DFT results

compound, space group, system, method, remark, trap level Et − Ev (-/2-) [eV], trap depth Ec − Et (-/2-) [eV], trap level Et − Ev (2-/3-) [eV], trap depth Ec − Et (2-/3-) [eV]
wurtzite beryllia, "P6_3mc, #186", rhodium incorporated on the beryllium sublattice, HSE, less sure for a partly filled d or f shell; the host's gap may be too narrow, 7.01, 2.55, 7.76, 1.80